Simulation summary

Within r2SCAN with a full core hole, an O atom (neighbours Ga at 1.86 Å (which has 4 O), In at 2.09 Å (5 O), In at 2.21 Å (6 O)) in low-density amorphous InGaZnO₄ (4.75 g/cm³) (quenched, defect-free, sample ID 8, 1 eV broadening applied, energy calibrant: measured ZnO peak) (remark: not checked against measurements; a learned potential made the glass) is found to have a peak absorption cross section at the oxygen K edge (1st peak out of 2) of 0.86 Mb and a maximum cross-section σ_max of O K-edge absorption peak 2 of 2 of 0.93 Mb.
An O atom (neighbours Zn at 1.95 Å (which has 4 O), Zn at 1.96 Å (4 O), In at 2.10 Å (5 O), Zn at 2.14 Å (4 O)) in amorphous In-Zn oxide (In:Zn = 1:3) (defect-free, quenched sample 6, 1 eV broadening, energy scale calibrated to ZnO's measured peak) was studied in LAK with a full core hole on r2SCAN geometries (remark: not checked against measurements; a learned potential made the glass), where its peak absorption cross section at the oxygen K edge (1st peak out of 3) equals 0.85 Mb, its maximum cross-section σ_max of O K-edge absorption peak 2 of 3 equals 0.87 Mb and its O K-edge XANES peak cross-section (peak 3 of 3) equals 0.62 Mb.
An O atom (neighbours Ga at 1.80 Å (which has 4 O), Ga at 1.92 Å (5 O), In at 2.16 Å (6 O)) in amorphous indium-gallium oxide (2:1 In:Ga) (quenched, defect-free, sample ID 5, 1 eV broadening applied, energy calibrant: measured ZnO peak) was studied in r2SCAN with half a core hole (remark: not checked against measurements; a learned potential made the glass), where its peak absorption cross section at the oxygen K edge (1st peak out of 3) equals 1.05 Mb, its maximum cross-section σ_max of O K-edge absorption peak 2 of 3 equals 1.06 Mb and its O K-edge XANES peak cross-section (peak 3 of 3) equals 0.43 Mb.
An O atom (neighbours Zn at 1.92 Å (which has 4 O), In at 2.10 Å (4 O), In at 2.14 Å (5 O), Zn at 2.27 Å (5 O)) in amorphous multicomponent oxide with In, Ga and Zn cations in a mole ratio of 1:1:4 (quenched, defect-free, sample ID 5, 1 eV broadening applied, energy calibrant: measured ZnO peak) was studied in LAK with a full core hole on r2SCAN geometries (remark: not checked against measurements; a learned potential made the glass), where its peak absorption cross section at the oxygen K edge (1st peak out of 4) equals 1.07 Mb, its maximum cross-section σ_max of O K-edge absorption peak 2 of 4 equals 0.97 Mb, its O K-edge XANES peak cross-section (peak 3 of 4) equals 0.44 Mb and its photoabsorption cross-section σ at O K-edge peak 4 of 4 equals 0.51 Mb.
An O atom (neighbours Ga at 1.80 Å (which has 4 O), Ga at 1.85 Å (4 O), In at 2.28 Å (5 O); 3.38 Å from the defect) at an O vacancy (charge +2; the missing O was bonded to 1 In and 2 Ga; nearest metals Ga at 2.4 Å, In at 2.5 Å, Ga at 3.4 Å, In at 3.4 Å and Ga at 3.4 Å) in amorphous multicomponent oxide with In, Ga and Zn cations in a mole ratio of 2:3:1 (spectral broadening 1 eV, measured ZnO peak used as the energy calibration standard) was studied in r2SCAN with half a core hole (remark: not checked against measurements; a learned potential made the glass; includes a lasting rearrangement of the glass), where its peak absorption cross section at the oxygen K edge (1st peak out of 3) equals 0.84 Mb, its maximum cross-section σ_max of O K-edge absorption peak 2 of 3 equals 1.35 Mb and its O K-edge XANES peak cross-section (peak 3 of 3) equals 0.42 Mb.
An O atom (neighbours Ga at 1.94 Å (which has 4 O), Zn at 2.05 Å (4 O), Zn at 2.09 Å (5 O), Zn at 2.10 Å (5 O)) in amorphous gallium-zinc oxide (1:1 Ga:Zn) (quenched, defect-free, sample ID 1, 1 eV broadening applied, energy calibrant: measured ZnO peak) was studied in r2SCAN with a full core hole (remark: not checked against measurements; a learned potential made the glass), where its peak absorption cross section at the oxygen K edge (1st peak out of 4) equals 1.10 Mb, its maximum cross-section σ_max of O K-edge absorption peak 2 of 4 equals 0.80 Mb, its O K-edge XANES peak cross-section (peak 3 of 4) equals 0.56 Mb and its photoabsorption cross-section σ at O K-edge peak 4 of 4 equals 0.50 Mb.
Within LAK with a full core hole on r2SCAN geometries, an O atom (neighbours Zn at 1.97 Å (which has 4 O), Zn at 2.07 Å (5 O), In at 2.13 Å (6 O), In at 2.29 Å (6 O)) in amorphous multicomponent oxide with In, Ga and Zn cations in a mole ratio of 1:1:2 (quenched, defect-free, sample ID 8, 1 eV broadening applied, energy calibrant: measured ZnO peak) (remark: not checked against measurements; a learned potential made the glass) is found to have a peak absorption cross section at the oxygen K edge (1st peak out of 3) of 1.12 Mb, a maximum cross-section σ_max of O K-edge absorption peak 2 of 3 of 0.76 Mb and an O K-edge XANES peak cross-section (peak 3 of 3) of 0.39 Mb.
Within r2SCAN with a full core hole, an O atom (of a hydroxyl; neighbours Ga at 1.93 Å (which has 5 O), Zn at 2.08 Å (5 O), Zn at 2.16 Å (5 O); H at 0.973 Å; 0.97 Å from the defect) at interstitial H (charge +1; as a hydroxyl; nearest metals Zn at 2.4 Å, Ga at 2.4 Å, Ga at 2.5 Å, Zn at 2.6 Å and Ga at 2.7 Å) in amorphous gallium-zinc oxide (2:1 Ga:Zn) (spectral broadening 1 eV, measured ZnO peak used as the energy calibration standard) (remark: not checked against measurements; a learned potential made the glass) is found to have a peak absorption cross section at the oxygen K edge (1st peak out of 2) of 1.80 Mb and a maximum cross-section σ_max of O K-edge absorption peak 2 of 2 of 1.04 Mb.